DFT results

When Hf3Ti3BBi2 (P-62m) is calculated with r²SCAN, the formation energy is -0.30 eV/atom.
We ran r²SCAN on GaAlO3 (P2_1/m, #11) and found that its formation energy is -2.68 eV/atom.